With DFT-LDA, we obtain for a nanosheet of SnSSe (C2/m) (2 ML) an E_vac − E_CBM of 5.50 eV.
Experimentally, TiO2 (rutile, P42/mnm) has an electron affinity of 4 eV. Calculations on the (100) surface of rutile (titania) (9.3 Å thick) with WC yield an E_vac − E_CBM of 5.41 eV.
Calculations on a (100)-oriented Li2AgSb surface (Cmcm) (12.1 Å thick) with SCAN yield an E_vac − E_CBM of 2.90 eV.
With DFT (PBE), we obtain for the (11-20) surface of Cd5S3Se2 (R-3m) (4.0 Å film) an E_vac − E_CBM of 4.31 eV.
With HSE06@PBE, we obtain for a (001)-oriented orthorhombic indium monosulfide surface (3.9 Å thick) an E_vac − E_CBM of 3.83 eV.
In the lab, MoS2 (P63/mmc) shows an electron affinity of 4 eV. Calculations on a nanosheet of rhombohedral molybdenum disulphide (4 ML) with DFT (r2SCAN) (remark: doubtful) yield an E_vac − E_CBM of 4.23 eV.
With SCAN, we obtain for a nanosheet of CdZnCl2Br2 (Cm) (2 ML) an E_vac − E_CBM of 3.62 eV.
Calculations on a (11-20) film of MgTe (about 9 Å thick) with LAK yield an E_vac − E_CBM of 2.76 eV.